First-principles data

DFT-r2SCAN gives trigonal Cd2Pb2SSe3 (#156) a mass density of 5.823 g/cm^3, a nearest-neighbor distance averaged over all atoms of 2.721 Å, an a-axis length of 4.304 Å, a lattice constant c of 16.14 Å and a mean distance between the lead site and the 4 closest atoms of 2.944 Å. optB88-vdW+SOC gives orthorhombic Cr2FeAl (#47) (remark: doubtful: the run may have ended in a false, metastable or unconverged electronic or spin state) a net magnetic moment μ of 0.00 μB per atom.